DFT results

| Crystal | Symmetry | System | Functional | Remark | Result |
|---|---|---|---|---|---|
| orthorhombic ZrSn2 | Fddd, #70 | dilute Ba impurity | DFT-r2SCAN | it replaces Zr | solution energy referenced to the solute chemical potential at saturation 3.46 eV; ΔV on adding the solute 28.8 Å³ per solute atom |
| layered perovskite Sr2RuO4 | - | dilute Ga impurity | DFT-r2SCAN | it replaces Ru | solution energy referenced to the solute chemical potential at saturation -0.05 eV; ΔV on adding the solute -0.7 Å³ per solute atom |
| rhombohedral Al8C3N4 | R-3m, #166 | dilute oxygen substitutional on nitrogen | DFT-r2SCAN | - | solution energy referenced to the solute chemical potential at saturation 0.06 eV; ΔV on adding the solute 0.0 Å³ per solute atom |
| tetragonal La3In4Ge | I4/mcm, #140 | dilute Au impurity | DFT-r2SCAN | it replaces Ge | solution energy referenced to the solute chemical potential at saturation 0.02 eV; ΔV on adding the solute 5.0 Å³ per solute atom |
| orthorhombic TiCuGe | Pnma, #62 | dilute boron substitutional on germanium | DFT-r2SCAN | - | solution energy referenced to the solute chemical potential at saturation 1.46 eV; ΔV on adding the solute -10.0 Å³ per solute atom |
| tetragonal Ta2Si | I4/mcm, #140 | dilute As impurity | DFT-r2SCAN | it replaces Si | solution energy referenced to the solute chemical potential at saturation 0.55 eV; ΔV on adding the solute 1.8 Å³ per solute atom |
| Sc3S4 | C2/m | dilute Mn solute | DFT-r2SCAN | it replaces Sc | solution energy referenced to the solute chemical potential at saturation 0.27 eV; ΔV on adding the solute 1.0 Å³ per solute atom; magnetic moment of the solute atom 4.3 μ_B |
| D8m W5Si3 | - | dilute In impurity | DFT-r2SCAN | it replaces Si | solution energy referenced to the solute chemical potential at saturation 2.24 eV; ΔV on adding the solute 8.3 Å³ per solute atom |
| Ti3VN4 | Pm-3m | dilute Al solute | DFT-r2SCAN | it replaces V | solution energy referenced to the solute chemical potential at saturation 0.84 eV; ΔV on adding the solute -1.2 Å³ per solute atom |
| orthorhombic NiGe | - | dilute As impurity | DFT-r2SCAN | it replaces Ge | solution energy referenced to the solute chemical potential at saturation 0.12 eV; ΔV on adding the solute 1.0 Å³ per solute atom |
| cubic ScCo3C | Pm-3m, #221 | dilute In impurity | DFT-r2SCAN | it replaces Sc | solution energy referenced to the solute chemical potential at saturation 1.70 eV; ΔV on adding the solute -0.8 Å³ per solute atom |
| cubic Hf3Zn3N | Fd-3m, #227 | dilute Mn impurity | DFT-r2SCAN | it replaces Zn | solution energy referenced to the solute chemical potential at saturation -0.05 eV; ΔV on adding the solute 1.4 Å³ per solute atom; magnetic moment of the solute atom 3.4 μ_B |